* monoclinic K₃Pu₂ZrS₆ in C2/m: r²SCAN+rVV10 electronic DOS at the Fermi energy 0.39 per eV per atom